Crystal  System  Method  Remark  Cross section for momentum transfer at an energy of 100 eV [Å²]  Cross section for momentum transfer at an energy of 300 eV [Å²]
In–Xe pair (neutral atoms, isolated)  vs. Ecm, classical scattering on the repulsive part of V(r), lowest state found  scalar-relativistic CCSD(T)  not checked against measurements  5.91  3.74